First-principles data

the gas-phase reaction HfI4 + SiF(OSiH3)3 → HfFI3 + SiI(OSiH3)3, second reactant: a molecular model of a fluoride; surface modeled: silica by ωB97X-D3(BJ) → length of the reacting Hf–I bond in the first reactant 2.64 Å, Mayer bond order of the first reactant's reacting hafnium–iodine bond 1.26, Hirshfeld atomic charge on hafnium in reactant 1 0.39 e, r(Si-F) for the reacting bond of reactant 2 1.58 Å, Mayer bond index for the Si-F bond that reacts in the second reactant 1.22, Hirshfeld charge q(Si) at the reaction centre of the second reactant 0.63 e
gas-phase reaction HfI4 + cyclo[NHSiH2NHSiH2] → Hf(NHSiH2NHSiH2I)I3, second reactant: a molecular model of a silazane ring of two Si; surface modeled: silicon nitride by ωB97X-D3(BJ) → length of the reacting Hf–I bond in the first reactant 2.64 Å, Mayer bond order of the first reactant's reacting hafnium–iodine bond 1.26, Hirshfeld atomic charge on hafnium in reactant 1 0.39 e
transition state for HfI$_4$ + Si(OH)(NH$_2$)$_3$ → Hf(OSi(NH$_2$)$_3$)I3 + HI in the gas phase, singlet path; second reactant: a molecular model of a silanol on nitride; surface modeled: silicon nitride by ωB97X-D3(BJ) (remark: another of the model's groups binds in the highest saddle, which may lie too low) → Hf-I distance (breaking bond) 3.11 Å, Mayer bond order of the scissile hafnium–iodine bond 0.45, H-O distance (breaking bond) 1.56 Å, Mayer bond order of the scissile hydrogen–oxygen bond 0.14, bond-forming Hf···O distance 2.07 Å, Hf–O Mayer bond order (forming bond) 0.77
precomplex for the vapor-phase conversion of HfI$_4$ and Si(OCH$_3$)(OSiH$_3$)$_3$ into Hf(OSi(OSiH$_3$)$_3$)I3 and CH$_3$I, singlet; second reactant: a molecular model of a methoxy group; surface modeled: silica by ωB97X-D3(BJ) → d(Hf–I) for the bond broken by the reaction 2.76 Å, MBO of the Hf–I bond that breaks in the reaction 1.07, d(C–O) for the bond broken by the reaction 1.44 Å, MBO of the C–O bond that breaks in the reaction 0.81, Hf–O distance (bond formed in the reaction) 2.28 Å, Hf-O MBO (bond formed on reaction) 0.33